Simulation summary

We ran DFT-r2SCAN on NiGe2 (C2/m, monoclinic) and found that its Ni 3d orbital occupancy per atom is 8.9, its occupied Ni 3d band center relative to the Fermi level is -2.69 eV, its Ge 4s orbital occupancy per atom is 1.5, its occupied Ge 4s band center relative to the Fermi level is -8.71 eV, its Ge 4p orbital occupancy per atom is 2.6 and its occupied Ge 4p band center relative to the Fermi level is -4.48 eV.
When Ni2SiAs (Pbca, orthorhombic) is calculated with DFT-r2SCAN, the As 4p orbital occupancy per atom is 3.6 and the occupied As 4p band center relative to the Fermi level is -4.29 eV.
We ran DFT-r2SCAN on La5AgGa2 (I4/mcm) and found that its La 5d orbital occupancy per atom is 2.2, its occupied La 5d band center relative to the Fermi level is -1.22 eV, its La 4f orbital occupancy per atom is 0.1, its occupied La 4f band center relative to the Fermi level is -0.89 eV, its Ag 4d orbital occupancy per atom is 9.7 and its occupied Ag 4d band center relative to the Fermi level is -4.96 eV.
We ran DFT-r2SCAN on GaSb2O6 (P4_2/mnm, tetragonal) and found that its Ga 4s orbital occupancy per atom is 0.6, its occupied Ga 4s band center relative to the Fermi level is -9.31 eV, its Ga 4p orbital occupancy per atom is 0.7, its occupied Ga 4p band center relative to the Fermi level is -7.26 eV, its Sb 5s orbital occupancy per atom is 1.0 and its occupied Sb 5s band center relative to the Fermi level is -10.24 eV.
We ran DFT-r2SCAN on Pd7SnSb2 (I4/mmm) and found that its Pd 4d orbital occupancy per atom is 9.4, its occupied Pd 4d band center relative to the Fermi level is -3.30 eV, its Sn 5s orbital occupancy per atom is 1.4, its occupied Sn 5s band center relative to the Fermi level is -8.06 eV, its Sn 5p orbital occupancy per atom is 2.5 and its occupied Sn 5p band center relative to the Fermi level is -4.34 eV.
When CeCu5Sn (Pnma) is calculated with DFT-r2SCAN, the Ce 5d orbital occupancy per atom is 2.6, the occupied Ce 5d band center relative to the Fermi level is -2.97 eV, the Ce 4f orbital occupancy per atom is 1.2, the occupied Ce 4f band center relative to the Fermi level is -0.41 eV, the Cu 3d orbital occupancy per atom is 9.7 and the occupied Cu 3d band center relative to the Fermi level is -3.17 eV.
When La6Ge3N2 (I4/mmm) is calculated with DFT-r2SCAN, the Ge 4p orbital occupancy per atom is 3.1, the occupied Ge 4p band center relative to the Fermi level is -1.17 eV, the N 2p orbital occupancy per atom is 3.9 and the occupied N 2p band center relative to the Fermi level is -2.86 eV.
When V12Cr (R-3m, rhombohedral) is calculated with DFT-r2SCAN, the V 3d orbital occupancy per atom is 4.0, the occupied V 3d band center relative to the Fermi level is -1.44 eV, the Cr 3d orbital occupancy per atom is 5.3 and the occupied Cr 3d band center relative to the Fermi level is -1.71 eV.
When CrSbO4 (P2_1/c, monoclinic) is calculated with r2SCAN+U, the O 2p orbital occupancy per atom is 5.0 and the centroid of the occupied O 2p PDOS (E_VBM = 0) is -3.59 eV.
We ran DFT-r2SCAN on Bi2MgSnO6 (P21/c) and found that its Bi 6s orbital occupancy per atom is 1.8, its centroid of the occupied Bi 6s PDOS (E_VBM = 0) is -8.29 eV, its Bi 6p orbital occupancy per atom is 1.3, its centroid of the occupied Bi 6p PDOS (E_VBM = 0) is -3.79 eV, its Sn 5s orbital occupancy per atom is 0.6 and its centroid of the occupied Sn 5s PDOS (E_VBM = 0) is -6.75 eV.
When ErPdSn (P-62m) is calculated with DFT-r2SCAN, the Sn 5p orbital occupancy per atom is 2.9 and the occupied Sn 5p band center relative to the Fermi level is -2.91 eV.
When Li2PaWO6 (P-1, triclinic) is calculated with DFT-r2SCAN, the Pa 6d orbital occupancy per atom is 1.6, the occupied Pa 6d band center relative to the Fermi level is -6.37 eV, the Pa 5f orbital occupancy per atom is 1.5, the occupied Pa 5f band center relative to the Fermi level is -4.74 eV, the W 5d orbital occupancy per atom is 3.3 and the occupied W 5d band center relative to the Fermi level is -6.21 eV.
We ran DFT-r2SCAN on BaCl2·2H2O (P21/c) and found that its Cl 3p orbital occupancy per atom is 5.7 and its centroid of the occupied Cl 3p PDOS (E_VBM = 0) is -0.63 eV.
We ran DFT-r2SCAN on Ti3Ni2Pt2As4 (Pm) and found that its As 4s orbital occupancy per atom is 1.6, its occupied As 4s band center relative to the Fermi level is -12.43 eV, its As 4p orbital occupancy per atom is 3.8 and its occupied As 4p band center relative to the Fermi level is -4.68 eV.
We ran DFT-r2SCAN on MnPd5Zn4 (P4/mmm, tetragonal) and found that its Mn 3d orbital occupancy per atom is 5.4, its occupied Mn 3d band center relative to the Fermi level is -3.52 eV, its Pd 4d orbital occupancy per atom is 9.5, its occupied Pd 4d band center relative to the Fermi level is -3.35 eV, its Zn 3d orbital occupancy per atom is 10 and its occupied Zn 3d band center relative to the Fermi level is -7.49 eV.
We ran DFT-r2SCAN on CaCdPb (P-62m, hexagonal) and found that its Cd 4d orbital occupancy per atom is 10, its occupied Cd 4d band center relative to the Fermi level is -9.46 eV, its Pb 6s orbital occupancy per atom is 1.8, its occupied Pb 6s band center relative to the Fermi level is -8.99 eV, its Pb 6p orbital occupancy per atom is 4.2 and its occupied Pb 6p band center relative to the Fermi level is -2.15 eV.